Simulation summary

Task: estimate the GGA-PBE result for Li$_2$TaNbO$_6$ (No. 148) (under an applied pressure of 12 GPa).
Answer: ΔV/V -6.984 %

Task: estimate the GGA-PBEsol result for β-Si$_3$N$_4$ (under an applied pressure of 16 GPa).
Answer: ΔV/V -5.741 %